First-principles data

We ran WC on fcc lanthanum in Fm-3m and found that its electronic density of states near the Fermi level (within about 0.2 eV) is 1.823 states/eV per atom. We ran DFT (PBEsol) on YScAl2P4 in R-3m and found that its electronic density of states near the Fermi level (within about 0.4 eV) is 0.238 states/eV per atom.